Simulation summary

InAu₂Al in P4/mmm / HSE06 / lowest optical phonon at the zone centre (negative if imaginary) 28.65 cm⁻¹
CoPt₄Ni in P4/mmm / HSE06 / net moment 0.74 μB/atom
Sc2AlN3 in Immm, at 10 GPa / r2SCAN (remark: without LO-TO splitting) / top optical phonon 670 cm-1
RuIrAu2 in I-4m2 / PBEsol / lowest optical phonon at the zone centre (negative if imaginary) 116.2 cm⁻¹
CuInZrSe3 in P21/m / PET-OMat-S (machine-learned potential) / bulk modulus 32 GPa
Nd2Ru2GeSi in P4mm, at 4 GPa / HSEsol / volume 19.4 Å³/atom
PbSi4C5 in I-4m2 / PBEsol (remark: doubtful) / hole mass (harmonic mean over directions) 0.556 m_e
Cs₂AgAuTe₂ in Amm2 / rev-vdW-DF2 / volume 37.7 Å³/atom